Computed values

## CsFe4HC13O13 (Cc, no. 9)
r2SCAN+rVV10 results
quadrupole coupling size (H): 0.049 MHz
highest NQR line (H): 0.045 MHz

## CuNb2O6 (P-1)
r2SCAN+U results
quadrupole coupling size (Nb): 65.3 MHz
highest NQR line (Nb): 10.3 MHz

## ZnScVO4 (zinc scandium vanadium oxide) (C2/m, no. 12)
r2SCAN+U results
quadrupole coupling size (V): 9.31 MHz
highest NQR line (V): 1.90 MHz

## HfZrRu2 intermetallic (P4/mmm, no. 123)
r2SCAN results
quadrupole coupling size (Zr): 1.41 MHz
highest NQR line (Zr): 0.422 MHz
field gradient Vzz (Ru): 0.87 ×10²¹ V/m²
field gradient's asymmetry (Ru): 0.84
quadrupole coupling size (Ru): 9.71 MHz
highest NQR line (Ru): 2.64 MHz